{"compound": "TiFe4Co4ZnGa2(112) slab", "space_group": "I-4m2, #119", "method": "r²SCAN", "work function [eV]": 4.14}